Calculated properties

crystal, space group, method, remark, formation energy [eV per atom]
C₁₃H₆Se₁₂, P-1, PET-MAD-S 1.6 (machine-learned potential), doubtful: it includes the strain energy of another functional's geometry, 0.4
V2MoCoIr2Si3, Amm2, r2SCAN-L, doubtful: it includes the strain energy of another functional's geometry, -0.5